Calculated properties

| compound | system | method | remark | result |
|---|---|---|---|---|
| amorphous oxide with a metal composition of In:Ga:Zn = 1:4:1 | Ga atom (bonded to 4 O; 3.74 Å from the defect) at an O vacancy holding one H (charge +1; as H on metal; the missing O was bonded to 1 In, 1 Ga and 1 Zn; nearest metals Ga at 1.9 Å, In at 2.2 Å, Zn at 2.2 Å, Ga at 3.4 Å and Ga at 3.6 Å) | HSE06 on r2SCAN geometries | such values missed their lab check; a learned potential made the glass | ⁷¹Ga C_Q -12.2 MHz |
| amorphous Ga2O3 | Ga atom (bonded to 4 O at 1.85 to 1.90 Å), defect-free, quenched sample 8 | r2SCAN | such values missed their lab check; a learned potential made the glass | ⁷¹Ga C_Q -10.5 MHz; quadrupolar asymmetry 0.83 |
| amorphous gallium zinc oxide with an atomic Ga:Zn ratio of 5:1 | Ga atom (bonded to 4 O; 3.30 Å from the defect) at an O vacancy (charge +2; the missing O was bonded to 3 Ga; nearest metals Ga at 1.8 Å, Ga at 2.4 Å, Ga at 2.6 Å, Ga at 2.9 Å and Ga at 3.3 Å) | LAK on r2SCAN geometries | such values missed their lab check; a learned potential made the glass; includes a lasting rearrangement of the glass | ⁷¹Ga C_Q 18.6 MHz |
| amorphous indium gallium oxide with an atomic In:Ga ratio of 1:1 | Ga atom (bonded to 4 O; 3.95 Å from the defect) at an O vacancy holding one H (charge -1; as H on metal; the missing O was bonded to 2 In and 1 Ga; nearest metals Ga at 1.9 Å, In at 2.3 Å, In at 2.5 Å, In at 3.6 Å and Ga at 3.7 Å) | HSE06 on r2SCAN geometries | such values missed their lab check; a learned potential made the glass; it may ionize in a larger cell; metals trap two of the electrons, and in HSE06 such forms are almost never as stable as charge +1 | ⁷¹Ga C_Q -21.6 MHz |
| amorphous oxide with a metal composition of In:Ga:Zn = 3:2:1 | Ga atom (bonded to 4 O; 2.79 Å from the defect) at interstitial H (charge -1; as a hydroxyl; nearest metals Ga at 2.4 Å, In at 2.7 Å, Ga at 2.8 Å, Ga at 3.0 Å and Ga at 3.0 Å) | HSE06 on r2SCAN geometries | such values missed their lab check; a learned potential made the glass; metals trap two of the electrons, and in HSE06 such forms are almost never as stable as charge +1; the sign means little, as η is near 1 | ⁷¹Ga C_Q -13.3 MHz |
| amorphous indium gallium oxide with an atomic In:Ga ratio of 1:5 | Ga atom (bonded to 4 O and 1 H; to 4 O without the defect; 1.82 Å from the defect) at an O vacancy with two H 3.9 and 4.1 Å away (charge 0; as two H on metals; the missing O was bonded to 3 Ga; the metals nearest to the vacant site are Ga at 2.1 Å, Ga at 2.1 Å, Ga at 2.8 Å, Ga at 2.9 Å and Ga at 2.9 Å) | LAK on r2SCAN geometries | such values missed their lab check; a learned potential made the glass; includes a lasting rearrangement of the glass | ⁷¹Ga C_Q -21.1 MHz |
| amorphous Ga-Zn oxide (Ga:Zn = 1:1) | Ga atom (with a share of the trapped electrons; neighbours O at 1.94, 1.94 and 1.96 Å; nearest metal Zn at 2.41 Å; 3.87 Å from the defect) at interstitial H (charge -1; as a hydroxyl; nearest metals Zn at 2.4 Å, Ga at 2.5 Å, Ga at 2.6 Å, Zn at 2.6 Å and Ga at 2.9 Å) | HSE06 on r2SCAN geometries | such values missed their lab check; a learned potential made the glass; metals trap two of the electrons | ⁷¹Ga C_Q -26.5 MHz; quadrupolar asymmetry 0.70 |
| amorphous oxide with a metal composition of In:Ga:Zn = 2:1:3 | Ga atom (with a share of the trapped electrons; neighbours O at 1.85, 1.95 and 1.98 Å; nearest metal In at 2.66 Å; 2.41 Å from the defect) at interstitial H (charge -1; as a hydroxyl; nearest metals Zn at 2.4 Å, Ga at 2.4 Å, In at 2.6 Å, In at 2.8 Å and Zn at 3.0 Å) | HSE06 on r2SCAN geometries | such values missed their lab check; a learned potential made the glass; metals trap two of the electrons, and in HSE06 such forms are almost never as stable as charge +1 | ⁷¹Ga C_Q 26.3 MHz; quadrupolar asymmetry 0.79 |
| amorphous indium gallium oxide with an atomic In:Ga ratio of 3:1 | Ga atom (bonded to 4 O; to 5 O without the defect; 2.29 Å from the defect) at an O vacancy (charge +2; the missing O was bonded to 2 In and 2 Ga; nearest metals Ga at 2.2 Å, Ga at 2.3 Å, In at 2.3 Å, In at 2.4 Å and Ga at 3.6 Å) | LAK on r2SCAN geometries | such values missed their lab check; a learned potential made the glass | ⁷¹Ga C_Q 21.9 MHz |
| amorphous In-Ga-Zn oxide (In:Ga:Zn = 1:3:2) | Ga atom (bonded to 4 O; 3.21 Å from the defect) at an O vacancy holding one H (charge +1; as H on metal; the missing O was bonded to 2 In and 1 Ga; nearest metals In at 1.9 Å, In at 2.1 Å, Ga at 2.8 Å, Zn at 3.3 Å and Ga at 3.4 Å) | LAK on r2SCAN geometries | such values missed their lab check; a learned potential made the glass | ⁷¹Ga C_Q 12.1 MHz |
| amorphous oxide with a metal composition of In:Ga:Zn = 1:2:1 | Ga atom (bonded to 4 O at 1.82 to 1.87 Å) (the higher in coupling of 2 such), defect-free, quenched sample 7 | r2SCAN | such values missed their lab check; a learned potential made the glass | ⁷¹Ga C_Q 10.6 MHz; quadrupolar asymmetry 0.53 |
| amorphous oxide with a metal composition of In:Ga:Zn = 2:3:1 | Ga atom (bonded to 4 O; 2.32 Å from the defect) at an O vacancy (charge +2; the missing O was bonded to 1 In and 2 Ga; nearest metals In at 2.0 Å, Ga at 2.3 Å, Ga at 2.5 Å, Ga at 3.5 Å and Ga at 3.7 Å) | r2SCAN | such values missed their lab check; a learned potential made the glass; includes a lasting rearrangement of the glass | ⁷¹Ga C_Q 24.7 MHz; quadrupolar asymmetry 0.77 |
| amorphous oxide with a metal composition of In:Ga:Zn = 1:1:4 | Ga atom (bonded to 4 O at 1.84 to 1.92 Å), defect-free, quenched sample 5 | HSE06 on r2SCAN geometries | such values missed their lab check; a learned potential made the glass | ⁷¹Ga C_Q -15.2 MHz |
| amorphous oxide with a metal composition of In:Ga:Zn = 2:1:2 | Ga atom (bonded to 4 O; 3.20 Å from the defect) at an O vacancy with one H 2.2 Å away (charge -1; as H on metal; the missing O was bonded to 1 In and 3 Zn; the metals nearest to the vacant site are Zn at 1.5 Å, In at 1.9 Å, Zn at 2.4 Å, Zn at 2.5 Å and Zn at 3.7 Å) | LAK on r2SCAN geometries | such values missed their lab check; a learned potential made the glass; metals trap two of the electrons, and in HSE06 such forms are almost never as stable as charge +1; the sign means little, as η is near 1 | ⁷¹Ga C_Q 18.4 MHz |
| amorphous gallium zinc oxide with an atomic Ga:Zn ratio of 2:1 | Ga atom (with a share of the trapped electrons; neighbours O at 1.89, 1.89 and 1.92 Å; nearest metal Ga at 2.51 Å; 1.46 Å from the defect) at an O vacancy (charge 0; the missing O was bonded to 2 Ga and 1 Zn; nearest metals Ga at 1.5 Å, Ga at 1.6 Å, Zn at 3.3 Å, Ga at 3.3 Å and Ga at 3.5 Å) | LAK on r2SCAN geometries | such values missed their lab check; a learned potential made the glass | ⁷¹Ga C_Q -20.7 MHz; quadrupolar asymmetry 0.70 |
| amorphous gallium zinc oxide with an atomic Ga:Zn ratio of 1:2 | Ga atom (bonded to 4 O at 1.83 to 1.93 Å), defect-free, quenched sample 7 | r2SCAN | such values missed their lab check; a learned potential made the glass | ⁷¹Ga C_Q 11.6 MHz; quadrupolar asymmetry 0.55 |